compound, symmetry, system, method, ΔH_f [eV/atom]
TaAs, I41md, -, RPA@r2SCAN, -0.64
Zr4SeS, C2/m, -, PBEsol, -1.04
AsSbSiZn, Pc, 2/2 SL, HSE06, -0.14
AsIn2P, P4/nmm, 2/2 SL, PBEsol, -0.04
SrMgSb, I4/mmm, -, r2SCAN, -0.87
Al2CoCu2, Imm2, -, PET-OMat-S (machine-learned potential), -0.16
CaMgN3Nb, C2, -, PBEsol, -1.18
La2NbO8Ta, Cm, 2/2 SL, MACE-MPA-0 (machine-learned potential), -3.33